DFT results

At the PBEsol level, Al3InNPAs2 (Pmm2) shows an E_f of -0.42 eV/atom.

According to r2SCAN, Al3 C2 N1 Ti9 (P3̄m1) has an E_f of -0.81 eV/atom.

According to SevenNet-0 (machine-learned potential), Sc2TiO5 (Cmcm) has an E_f of -3.41 eV/atom.

At the HSE06 level, Ge4 Hf2 Mo3 (P2₁/c) (remark: doubtful: it includes the strain energy of another functional's geometry) shows an E_f of -0.43 eV/atom.